DFT results

Crystal & Symmetry & System & Method & Electron affinity (EA) [eV] \\
\hline
BaAu2GeS4 & C2221 & (011) surface, ending in AuS over 3 S, from the bulk band edges & DFT-HSE06 & 4.07 \\